Formula	Symmetry	System	Method	Remark	Result
ReB2	R-3m, #166	-	LDA+SOC	-	DOS near EF (about ±0.2 eV) 0.289 states/eV per atom
Sc2TeS	R3m, #160	+2% (11-20) biaxial strain	vdW-DF	doubtful: the average over energy may be far from the value at the Fermi level itself, and can even change the other way	DOS near EF (about ±0.2 eV) 0.299 states/eV per atom
HfIr2Ga	I4/mmm, #139	-2.4% biaxial (001) strain at constant perpendicular cell length	DFT (PBEsol)	-	DOS near EF (about ±0.2 eV) 0.247 states/eV per atom; average Fermi velocity 8.565 10⁵ m/s; total energy per atom referenced to zero strain 30.74 meV per atom; avg. in-plane stress (+ = tension) -14.01 GPa
Au3AsTe4	I-42m, #121	+1.5% (001) biaxial strain	DFT (LDA)	-	DOS near EF (about ±0.2 eV) 0.483 states/eV per atom